| compound | space group | case | experiment | theory | remark | formation enthalpy [eV per atom] |
|---|---|---|---|---|---|---|
| WTeMo$_{2}$O$_{12}$ | I4mm | - | - | RPBE | doubtful: it includes the strain energy of another functional's geometry | -1.5 |
| Pd5AlI2 | I4/mmm | sheet, 1 layer | - | SevenNet-l3i5 (machine-learned potential) | doubtful: it includes the strain energy of another functional's geometry | -0.5 |
| Ag$_{2}$GeS$_{3}$ | Cmc2$_{1}$ | - | formation enthalpy -0.342 eV/atom (298 K, EMF) | SevenNet-0 (machine-learned potential) | - | -0.2 |
| BaSrRuO$_{4}$ | I4mm | - | - | PBEsol | - | -2.2 |
| Sn3GeS6Se2 | P1 | - | - | PBEsol | - | -0.3 |
| ZrIrNi$_{2}$Si$_{4}$ | Pm | - | - | PBEsol | - | -0.6 |
| ordered Mo$_{0.25}$W$_{0.75}$S$_{2}$ | - | atomically thin sheet | - | optB86b-vdW | doubtful: it includes the strain energy of another functional's geometry | -0.9 |
| ordered SnS$_{0.25}$Se$_{1.75}$ | Pm | atomically thin sheet, 1-layer | - | PBE+D3 | doubtful: it includes the strain energy of another functional's geometry | -0.2 |
| fluorite-type lanthanum dihydride | Fm$\bar{3}$m | - | formation enthalpy -48.3 kcal/mol (298 K) | RPBE | doubtful: it includes the strain energy of another functional's geometry | -0.6 |
| In$_{5}$GaSbAs$_{5}$ | Cm | - | - | r²SCAN | - | -0.4 |
| CdTiCl$_{6}$ | C2 | - | - | PET-MAD-S 1.6+D3(BJ) (machine-learned potential) | - | -1.7 |
| Ge$_{2}$SnSiO$_{8}$ | P1 | - | - | PBE | - | -1.8 |
| PbSnO$_{2}$ | P2$_{1}$/m | atomically thin sheet, 1-layer | - | rev-vdW-DF2 | - | -1.3 |
| Na$_{4}$Li$_{2}$ZnGa$_{2}$ | Cm | - | - | AM05 | doubtful: it includes the strain energy of another functional's geometry | 0.0 |
| MoCo$_{2}$B$_{4}$ | Immm | - | - | MACE-MPA-0 (machine-learned potential) | - | -0.4 |
| In$_{3}$GaAs$_{2}$Sb$_{2}$ | Pm | - | - | PBE+D3(BJ) | doubtful: it includes the strain energy of another functional's geometry | 0.0 |
| In$_{5}$AlAs$_{6}$ | Cm | - | - | PET-MAD-S 1.6+D3(BJ) (machine-learned potential) | - | -0.4 |
| Ge$_{2}$SbAlSe$_{5}$ | P3m1 | atomically thin sheet, 1-layer | - | rev-vdW-DF2 | - | -0.4 |
| ordered Sn$_{0.75}$Ge$_{0.25}$ | I$\bar{4}$2d | - | - | PBE | - | 0.1 |
| Bi$_{4}$InSbTe$_{9}$ | Cm | atomically thin sheet, 1-layer | - | vdW-DF-cx | doubtful: it includes the strain energy of another functional's geometry | -0.1 |
| Ta2Si | I4/mcm | - | formation enthalpy -30 kcal/mol (298 K) | PBE | doubtful: it includes the strain energy of another functional's geometry | -0.5 |
| ZrSi$_{4}$GeN$_{8}$ | I$\bar{4}$ | - | - | RPBE | doubtful: it includes the strain energy of another functional's geometry | -0.8 |
| LiLu$_{2}$Pt | Fm$\bar{3}$m | - | - | PBEsol | - | -0.7 |
| CaLiAs | P$\bar{6}$2m | - | - | PET-OMat-S (machine-learned potential) | - | -1.1 |
| Ta$_{2}$NbGe$_{6}$ | C222 | - | - | optB88-vdW | doubtful: it includes the strain energy of another functional's geometry | -0.1 |
| Cd$_{3}$Hg$_{3}$S$_{3}$Te$_{2}$Se | P31m | - | - | LDA | doubtful: it includes the strain energy of another functional's geometry | -0.3 |
| HfNb$_{3}$Al$_{2}$C$_{2}$ | P3m1 | - | - | PBE | - | -0.6 |
| InAl$_{4}$P$_{3}$As$_{2}$ | Imm2 | - | - | PBEsol | - | -0.4 |
| manganese(III) arsenate | Cmcm | - | - | PBE | - | -1.4 |
| Cd$_{2}$PCl | P3m1 | - | - | PBEsol+D3 | - | -0.3 |
| ordered SiSe$_{0.25}$S$_{1.75}$ | - | atomically thin sheet | - | PET-OMAD-S (machine-learned potential) | - | -0.6 |
| ScIn3O6 | R3 | - | - | SevenNet-0 (machine-learned potential) | - | -2.1 |